First-principles data

When trigonal Ag1 Cl6 K1 Sn1 in P312 is calculated with DFT (LDA), the bulk modulus B is 21 GPa.